Li2ZrTeO6 [R3, rhombohedral] (calculated at 300 K) was studied in DFT (r2SCAN), where its frequency at 50% cumulative lattice thermal conductivity for 100 nm grains equals 101 1/cm and its frequency at 90% cumulative lattice thermal conductivity for 100 nm grains equals 261 1/cm.
Hole-type charge carriers in Ag2Sc2HfS6 [P-31m, trigonal] was studied in HSE06 + SOC, where its maximum power factor divided by relaxation time at 300 K equals 34 ×10¹⁰ W/(m K² s), its maximum power factor divided by relaxation time at 600 K equals 65 ×10¹⁰ W/(m K² s) and its maximum power factor divided by relaxation time at 900 K equals 91 ×10¹⁰ W/(m K² s).